Simulation summary

zirconium disilicide (ZrSi2) in Cmcm, orthorhombic, isolated [001] nanowire with a diameter of 1.32 nm, made, wire stoichiometry Zr10Si20, 30 atoms in the 1D unit cell, temperature 300 K, axial current flow by PBEsol on rescaled r2SCAN geometries (remark: not checked against measurements) -> conductance in the ballistic limit 4.82 G₀, G_ballistic/A 0.277 ×10¹⁵ S/m², ballistic conductance per unit area normalised by its bulk value 0.733, CRTA conductivity divided by the bulk value at identical τ 0.423
tungsten carbide (WC) in P-6m2, hexagonal, vacancy-mediated migration of Os, C sublattice, paired with V_C, rich limits at the elemental references or the onset of spontaneous vacancy formation, other compounds not considered by PBEsol on r2SCAN geometries (remark: the same calculation in r2SCAN missed its lab check; an upper bound; diffusion in real samples may be far faster) -> E_a for diffusion, equilibrium c_v, W-rich 4.43 eV, E_a for diffusion, equilibrium c_v, C-rich 4.92 eV
InAl3As4 in P-43m, Cu on Al's site, an ordered alloy by hybrid DFT (HSE06) -> d_min(Cu–As), q = 0 2.42 Å, Δr(Cu) from the lattice site, q = 0 0.03 Å, d_min(Cu–As), q = -1 2.42 Å, Δr(Cu) from the lattice site, q = -1 0.01 Å, d_min(Cu–As), q = -2 2.41 Å, Δr(Cu) from the lattice site, q = -2 0.01 Å
SiHI2 adsorbed on Br-precovered (7.4 nm⁻²) Si-terminated Mo3Si(110), simulation cell of 1.35 nm² in the surface plane by rev-vdW-DF2 (remark: this method missed its lab check on clean surfaces; the layer rearranges into a higher form than its reference, and a lower one may exist; an adsorbed state may be short-lived) -> energy of formation from HI(g), SiH4(g) and H2(g) -0.95 eV, adsorption energy relative to that on the clean surface (positive = destabilized) 2.38 eV
H3O⁺-mediated Ga–O bond hydrolysis in Ga(OH)2(H2O)–OGa(OH)2(H2O) (Ga2O3 cluster model) in aqueous solution, 3 more waters included explicitly, 1 mol dm⁻³ etchant, proceeds by hydrolysis by LC-ωPBE-D3(BJ)/SMD//B3LYP-D4 (remark: this method missed its lab check; includes the metal's uptake of water; the metal may hold too few waters; forms with a further bridge, which can be much lower, were left out) -> ΔG(separated reactants → reactant complex) at 25 °C -11.5 kJ mol⁻¹, ΔG(separated reactants → TS) at 25 °C for Ga–O rupture 24.5 kJ mol⁻¹, free energy of the product complex with respect to the isolated reactants at 25 °C -0.5 kJ mol⁻¹
interstitial H near the interface of orthorhombic HfO2(100) on amorphous SiO2, 4.0 Å into the orthorhombic HfO2 from interface 2, bonded to 1 O at charge +1, bonded to 3 Hf at charge -1 by TASK (remark: one site in one model; shallow levels aren't counted) -> stable charge state with the Fermi level at the VBM of orthorhombic HfO2 1 e, lowest-formation-energy charge state at the CBM of orthorhombic HfO2 -1 e
ligand exchange Rh(hfac)(CO)2 + Al(CH3)2Cl → RhCl(CO)2 + Al(hfac)(CH3)2 in the gas phase, hfac: hexafluoroacetylacetonate by transition-state theory with Eckart tunneling on PW6B95-D3(BJ)//ωB97X-D3(BJ) (remark: not checked against measurements; overstated, as the saddle lies below the reactants) -> log₁₀ of the rate coefficient in cm³ molecule⁻¹ s⁻¹ at 100 °C in the high-pressure limit -10.4, log₁₀ of the rate coefficient in cm³ molecule⁻¹ s⁻¹ at 200 °C in the high-pressure limit -11.5, log₁₀ of the rate coefficient in cm³ molecule⁻¹ s⁻¹ at 300 °C in the high-pressure limit -12.3, log₁₀ of the rate coefficient in cm³ molecule⁻¹ s⁻¹ at 400 °C in the high-pressure limit -12.8
OH-terminated α-cristobalite SiO2(101) with 4.9 single Si-OH groups per nm², loss peak (mostly the O-H stretch of hydrogen-bonded OH bonded to Si; the lower in wavenumber of 2 such) in the infrared difference spectrum (after less before, reacting groups only, field normal to the surface, 20 cm-1 line width) of the step O-Mo(NMe2)3* → O-MoH(NMe2)2* + MeN=CH2 (earlier: Mo(NMe2)4 binds at O-H and loses NMe2 as HNMe2), lateral cell size 1.6 nm² by r2SCAN+rVV10 (remark: such values missed their lab check in r2SCAN+rVV10; the product may have lower forms) -> harmonic frequency ω 3015 1/cm
Mg-doped polar orthorhombic Hf0.5Zr0.5O2 (Pca2₁) with Mg on 6.25% of cation sites and charge-compensating vacancies on 3.12% of O sites, epitaxially strained to the (111) plane of the polar phase at 0% biaxial strain, in its own lowest-energy orientation, single Hf15Zr15Mg2O62 SQS by DFT-LDA (remark: not checked against measurements) -> relative energy (polar Pca2_1 film = 0) 0.0 meV per formula unit
amorphous indium-zinc oxide (2:1 In:Zn), O atom (bonded to 3 In and 1 Zn; 3.14 Å from the defect) at interstitial H (charge -1; as H on metal; nearest metals In at 1.8 Å, In at 1.8 Å, In at 3.2 Å, In at 3.5 Å and In at 3.6 Å) by LAK on r2SCAN geometries (remark: such values missed their lab check; a learned potential made the glass; usually not the lowest form at this charge; includes a lasting rearrangement of the glass; the sign means little, as η is near 1) -> ¹⁷O quadrupole coupling constant (C_Q) -1.62 MHz
amorphous indium-zinc oxide (1:3 In:Zn), O atom (bonded to 3 In and 1 Zn; 3.94 Å from the defect) at interstitial H (charge +1; as a hydroxyl; nearest metals Zn at 2.3 Å, Zn at 2.5 Å, Zn at 2.5 Å, Zn at 2.5 Å and In at 2.6 Å) by DFT (r2SCAN) (remark: not checked against measurements; a learned potential made the glass; without the cell's charged background, about 0.2 eV higher per unit of positive charge; with the core hole its sign may differ) -> initial-state oxygen 1s core-electron binding energy minus its mean value in the film without defects -0.17 eV, O 1s binding energy shift in the initial-state approximation, relative to the same atom without the defect 0.20 eV
bixbyite In2O3 in Ia-3, Mg on In's site next to Zr on In's site, in its lowest form at each charge by DD-r2SCAN (remark: not checked against measurements) -> relaxation volume ΔV_rel of the 0 charge state -4.8 Å3, minimum dE_f/dε over defect orientations for biaxial tensile strain in the (001) plane, charge state 0 49 meV/%, maximum dE_f/dε over defect orientations for biaxial tensile strain in the (001) plane, charge state 0 61 meV/%, rate of change of the formation energy with uniaxial-stress tensile strain along [110], q = 0, lowest value over orientations 11 meV/%, maximum ∂E_form/∂ε over orientations, uniaxial tension along [110] with lateral relaxation, charge state 0 25 meV/%